Simulation summary

r2SCAN+rVV10 predicts that FE PbZr0.5Ti0.5O3 (tetragonal, P4mm, (001) orientation) between the O-terminated (101) faces of two IrO2 electrodes shorted together (11 cation planes thick, ending in (Zr,Ti)O2, ordered alloy, rutile IrO2 strained to fit the film, abrupt single-domain model, at the interface that the polarization points toward) (remark: not checked against measurements; the electrode is strained by up to 5.9%; an electrode reconstructed; the film reconstructed here) has an areal density of contacts from the film's Ti to the electrode's O of 3.1 per nm², a shortest length of contacts from the film's Ti to the electrode's O of 1.78 Å, a mean length of contacts from the film's Ti to the electrode's O of 1.82 Å, an areal density of contacts from the film's Zr to the electrode's O of 5.2 per nm², a shortest length of contacts from the film's Zr to the electrode's O of 1.98 Å and a mean length of contacts from the film's Zr to the electrode's O of 2.18 Å.